Calculated properties

According to DFT (PBEsol), a (001) surface slab of Ca4PtAu (about 11 Å thick, orientation given in the ordered crystal's axes, with cadmium in place of the outermost calcium) has a mean distance to the nearest neighbour of 2.847 Å, a height between the outermost atoms of 8.640 Å and a distance from a replaced site to the nearest atom of the rest of the film of 2.946 Å. At the TM level, a (010) surface slab of Mg3In2Ga (t_film ≈ 14 Å, surface ∥ parent {110}_tet) (remark: doubtful) shows a density of states within about 0.2 eV of the Fermi level of 0.410 states/eV per atom. At the HSEsol level, diindium selenide in P21/m shows a density of states within about 0.4 eV of the Fermi level of 0.216 states/eV per atom. Measurements on GeO2 (P3121) find a band gap of 6.6 eV (hexagonal, quartz type). According to hybrid DFT (HSE06), α-quartz germanium(IV) oxide in P3121 has a theoretical widest gap near the Fermi level of 5.476 eV and a theoretical gap between filled and empty levels of 5.476 eV. At the PET-OMat-S (machine-learned potential) level, the (11-20) surface of ordered In0.6Al0.4Sb in R3m (film thickness 6.8 Å) shows a surface energy of 0.41 J/m². At the DFT (r2SCAN) level, a substitutional Si impurity at the Sn site in AuCu4Sn in F-43m (1 out of 4) shows a substitution energy of 0.52 eV. At the OFR2 level, a substitutional Se impurity at the S site (site 2 of 2) in Y6SbP2S3 in P-1 (1 out of 9) shows a density of states within about 0.4 eV of the Fermi level of 0.325 states/eV per atom. According to DFT (r2SCAN), the (110) surface of ZrNbO4 in I41md (film thickness 9.6 Å) has an ionization potential of 4.10 eV. At the DFT (r2SCAN) level, the (110) surface of CsCl-type ScZn (film thickness 7.0 Å) shows a mean distance to the nearest neighbour of 2.855 Å, a distance between the film's outermost nuclei of 4.707 Å and a shortest distance between two atoms of 2.827 Å. According to DFT (PBEsol), Al2In2SbTe3 in Imm2 (remark: doubtful: the cell and its end members may not have kept one structure) has an energy of mixing from In4SbTe3 and Al4SbTe3 in the I4/mmm structure of 16.47 meV/atom. At the HISS level, the (010) surface of strontium zirconium selenide in Pnma (film thickness 5.9 Å) shows an ionization potential of 6.76 eV. At the PET-OMAD-S (machine-learned potential) level, Zr4NbC5 in R-3m shows a shear modulus (Hill average) of 154.2 GPa, a Young's modulus (Hill average) of 378.2 GPa, an elastic constant C11 of 424.8 GPa, an elastic constant C12 of 119.5 GPa, an elastic constant C13 of 144.6 GPa and an elastic constant C33 of 405.5 GPa.